Computed values

Calculations on neutral Pb on the Se site (Pb_Se) in Pb3S2Se (space group No. 71) (30-site supercell, all Δμ = 0 relative to the elemental phases) with PW91 (remark: doubtful: it includes the strain energy of another functional's geometry) yield a ΔEf of 3.13 eV.
Calculations on PtNiSi2 (100) (space group No. 31) (film thickness 7.0 Å) with DFT-PBEsol yield a surface energy γ of 1.88 J/m2.